crystal	case	functional	remark	result
bare α-quartz SiO2(0001), closed by siloxane bridges	etch step (*O)2SiF2 + HF(g) + NH3(g) → (*O)SiF3 + *OH + NH3(g) (HF breaking the Si-O back bond, with NH3 as the proton's relay; once the site has reacted with 2 HF), 1.44 nm² cell	r²SCAN+rVV10	not checked against measurements	combined adsorption energy E_ads of both molecules in the pre-reaction complex (negative if favourable) -1.19 eV; ΣE(isolated products) − ΣE(isolated reactants) -0.41 eV; reaction energy from separated reactants to separated products at the most favorable site found -0.61 eV; energy of reaction from infinitely separated reactants to surface-bound products prior to desorption -1.23 eV
Si0.5Ge0.5(100) with coadsorbed OH (on every dimer Si) and H (on every dimer Ge) in an alternating-side pattern along the row	etch step (*GeH)(*Si)2Si(OH) + HF(g) + H2O(g) → (*Si)2SiF(OH) + *GeH2 + H2O(g) (HF breaking the Si-Ge dimer bond, with H2O as the proton's relay), silicon atom with starting bonds of 1.66 Å to oxygen, 2.35 and 2.36 Å to silicon and 2.47 Å to germanium, losing the 2.47 Å bond, 1.22 nm² simulation cell	HSE06-D3(BJ)//r²SCAN+rVV10	not checked against measurements; one random arrangement of the alloy	combined adsorption energy E_ads of both molecules in the pre-reaction complex (negative if favourable) -1.18 eV; ΣE(isolated products) − ΣE(isolated reactants) -1.37 eV; energy of reaction from infinitely separated reactants to surface-bound products prior to desorption -1.67 eV; desorption energy of the gas-phase product 0.30 eV
NH2/NH-terminated β-Si3N4(0001) (6.0 NH2/nm², 6.0 NH/nm²)	etch step (*N)2(*NH)SiH + HF(g) + H2O(g) → (*N)2SiHF···*NH2 + H2O(g) (HF adding across the Si-N back bond (to *NH), with H2O as the proton's relay), lateral cell size: 1.50 nm²	r²SCAN+rVV10	not checked against measurements	combined adsorption energy E_ads of both molecules in the pre-reaction complex (negative if favourable) -1.44 eV
Ge(110), with one H on each top Ge atom	etch step (*Ge)(*GeH)Ge(OH)2 + H2O(g) + NH3(g) → (*Ge)Ge(OH)3 + *GeH2 + NH3(g) (H2O breaking the Ge-Ge chain bond, with NH3 as the proton's relay; once the site has reacted with 1 H2O), 1.36 nm² cell	r²SCAN+rVV10	not checked against measurements	combined adsorption energy E_ads of both molecules in the pre-reaction complex (negative if favourable) -1.00 eV; ΣE(isolated products) − ΣE(isolated reactants) 0.44 eV; energy of reaction from infinitely separated reactants to surface-bound products prior to desorption 0.23 eV; desorption energy of the gas-phase product 0.21 eV